{"compound": "Ca2PI", "space_group": "#156", "method": "DFT-PBEsol", "computed band gap Eg [eV]": 1.9}